DFT results

- ordered Nb0.5Ta0.5Al3 in C2/m, +1% biaxial strain in the (001) plane: PBEsol density of states within about 0.2 eV of the Fermi energy 0.145 states/eV per atom